Calculations on tetrataenite (NiFe) with DFT-LDA (remark: doubtful: it includes the strain energy of another functional's geometry) yield a heat of formation of 0.01 eV per atom. With GGA-PBEsol, we obtain for monoclinic Sc₅TiRu₈In₂ in P2/m a mean atomic volume of 15.7 Å^3/atom. Calculations on monoclinic Ni₃Fe₂Co₃ in Pm with MEAM (force field) yield a Debye temperature from elastic constants of 480.3 K. Calculations on trigonal V₂MoO₆ in P3̄1m (+3.6% biaxial strain in the (0001) plane) with HSE06 hybrid DFT yield a magnetization M of 0.44 μB/atom.